DFT results

formula & symmetry & system & measured & method & remark & result \\
\hline
BaSrZnWO₆ & F4̄3m & - & - & r²SCAN & - & modulus of rigidity 68 GPa; Young modulus 176 GPa \\
Ag₂Te₂Se(100) surface & R3̄m & - & - & r²SCAN+rVV10 & - & E_surf 0.4 J/m^2 \\
Hf₃Zr₂N₄ & C2/m & - & - & GGA-PBEsol & - & modulus of rigidity 125 GPa; Young modulus 317 GPa \\
Cu3VO6 & Cmc21 & - & - & r²SCAN & - & wavenumber of the lowest optical phonon at the Γ point 52 cm^-1 \\
GaZr6N3 & P21/m & - & - & DFT-LDA & - & bulk modulus B 165 GPa \\
CsAgTe₂ & C2/m & - & - & r²SCAN & - & modulus of rigidity 8 GPa; Young modulus 21 GPa \\
In3AsS2 & Pmma & (211) surface & - & r²SCAN & - & E_surf 0.5 J/m^2 \\
AlGeO₃(0001) surface & P3̄1m & - & - & r²SCAN+rVV10 & - & electron affinity (semilocal DFT) 2.34 eV; VBM depth below vacuum (semi-local functional) 6.51 eV \\
AgCd₂AlTe₄ & I4̄2m & - & - & r²SCAN+rVV10 & - & energy separation to the next conduction band at the CBM 1.16 eV; closest approach in energy of the top valence band to the next lower band around the VBM 0.04 eV; hole effective mass in the lightest direction 0.60 mₑ; maximum eigenvalue of the hole effective-mass tensor 0.77 mₑ; energy separation between the VBM and the opposite-spin valence band edge 0.00 eV; VB1–VB2 splitting at the VBM 0.10 eV \\
Ni₉GaB₈ & Cmcm & - & - & r²SCAN & - & E_form -0.2 eV/atom \\
La₅Ge₂Bi₂ & Cmce & - & - & r²SCAN+rVV10 & - & bulk modulus B 49 GPa \\
FeB₂O₄ & C2/c & - & - & r²SCAN & - & maximum on-site magnetic moment 3.51 μB; magnetic polarization J 0.00 T; ferromagnetic stabilization energy relative to the lowest competing magnetic order -10 meV per magnetic atom \\
ordered Mg₀.₅Hg₀.₅Te(112̄0) surface & R3m & - & - & band alignment in G0W0 (on r²SCAN's bands) & about 0.3 eV more on a face of like energy & G0W0 ionization potential 6.10 eV; EA (G0W0, most stable surface) 4.91 eV \\
Sc₃Sb₂Se & Immm & - & - & r²SCAN & - & mass per unit volume 5.32 g/cc; energy relative to the most stable decomposition products 20 meV/atom; energy of cohesion 4.63 eV/atom; density of states at the Fermi level 0.37 per eV per atom \\
Na₂HfSi₂O₇ & P1̄ & - & - & HSE & - & theoretical minimum direct energy gap 6.63 eV \\
Sc₅SiTe₄ & R3̄m & - & - & GGA-PBEsol & - & volume per atom 24 A^3/atom \\
bixbyite indium(III) oxide & - & - & density 7.12 g/cm³ (bulk), cohesive energy 4.4626 eV per atom (cubic, 0 K) & r²SCAN & - & mass per unit volume 7.04 g/cc; energy of cohesion 4.51 eV/atom \\
MnSeO₃ (manganese selenite) & P2₁/c & (111̄)-oriented surface & - & r²SCAN+U & - & ΔE_H* (anion site) -0.12 eV \\
Cu8Cd3RhSn4Te8Se8 & Imm2 & - & - & r²SCAN+rVV10 & - & net magnetic moment μ 0.0 Bohr magnetons per atom \\
SrPbO₃ (strontium plumbate) & P1̄ & - & - & r²SCAN & - & modulus of rigidity 30 GPa; Young modulus 79 GPa \\
spinel ZFO & - & start: r²SCAN & - & spin-polarised G0W0@r²SCAN (with PBEsol+U's spin-orbit coupling added) & - & spin–orbit-corrected G₀W₀(r²SCAN) bandgap 2.64 eV; CBM exchange splitting Δex (G₀W₀/r²SCAN + SOC) 0.00 eV; position of the lowest empty d state relative to the CBM from r²SCAN-based G₀W₀ with spin-orbit coupling 0.00 eV \\
PbCd16Be7O24 & P1 & no spin & - & r²SCANh & - & E_form -1.6 eV/atom \\
ordered GaSb₀.₂₅As₀.₇₅ & P4̄3m & - & - & r²SCAN+rVV10 & - & modulus of rigidity 43 GPa; Young modulus 108 GPa \\
β-hafnium molybdate & - & - & - & r²SCAN & - & self-trapped hole (STH) level above Ev 1.75 eV; STH binding energy 0.56 eV \\